Simulation summary

Ba6AgP2 (P-31m) / r2SCAN+rVV10 / electronic DOS at the Fermi energy: 0.57 per eV per atom
tetragonal Sc4Mg3Ru (P4/mmm) / r²SCAN / electronic DOS at the Fermi energy: 0.54 per eV per atom
tetragonal La2Cu4InGa3 (P-4m2) / r²SCAN / electronic DOS at the Fermi energy: 0.56 per eV per atom
MoMnNi2P4 (Pmm2) / r²SCAN / electronic DOS at the Fermi energy: 0.28 per eV per atom
Cr3RuIr4 (Pmma) / r²SCAN / electronic DOS at the Fermi energy: 0.69 per eV per atom
YAg8Ga4 (I4/mmm) / r²SCAN / electronic DOS at the Fermi energy: 0.31 per eV per atom
trigonal LaMgPt2Ge2 (P-3m1) / r²SCAN / electronic DOS at the Fermi energy: 0.45 per eV per atom
tetragonal La2Pt4InAl3 (P-4m2) / r²SCAN / electronic DOS at the Fermi energy: 0.67 per eV per atom
hexagonal Y3PtAl3Ge2 (P-62m) / r²SCAN / electronic DOS at the Fermi energy: 0.44 per eV per atom
ScCo2SiB (I4mm) / r²SCAN / electronic DOS at the Fermi energy: 0.36 per eV per atom
tetragonal Hf5VSb2 (I4/mcm) / r²SCAN / electronic DOS at the Fermi energy: 0.78 per eV per atom
hexagonal DyAgSn (P63mc) / r²SCAN / electronic DOS at the Fermi energy: 0.12 per eV per atom